{"formula": "model 2 of the a-SiO2/a-InGaZnO4 interface with a nearby O vacancy and added Cl", "case": "1.3 Å into the amorphous InGaZnO4 from interface 2", "xc": "r²SCAN", "remark": "one site in one model; a lower structure may be missing; not checked against measurements", "defect passivation energy, Cl2 molecule reference, mid-gap Fermi level of amorphous InGaZnO4 (negative = energy released) [eV]": -0.95, "energy change on passivation from HCl, evolving 1/2 H2, with the Fermi level at midgap of amorphous InGaZnO4 (exothermic < 0) [eV]": 0.02}